## Ba3In2Ge4(110) (C2/m), t_film = 8.4 Å
r²SCAN results
ionization potential (IP): 2.73 eV

## ZrSi2 (C2/c), Li replacing Si (next to 4 Si and 4 Zr), site fraction 1/20
r²SCAN results
D(E) averaged from about 0.4 eV below to about 0.4 eV above EF: 0.226 states/eV per atom